Calculated properties

Calculations on an In atom (neighbours O at 2.03, 2.10, 2.13, 2.24 and 2.25 Å; nearest metal Ga at 3.04 Å; 2.37 Å from the defect) at an O vacancy (charge +1; the missing O was bonded to 3 In and 1 Zn; nearest metals Zn at 1.8 Å, In at 2.2 Å, In at 2.4 Å, In at 2.5 Å and Zn at 3.0 Å) in amorphous InGaZnO₄ with LAK on r²SCAN geometries (remark: a learned potential made the glass; this form is never the stable one in HSE06) yield a net s spin on the atom (in its PAW sphere) of 0.002 electrons, a net p spin on the atom (in its PAW sphere) of 0.001 electrons and a net d spin on the atom (in its PAW sphere) of 0.003 electrons.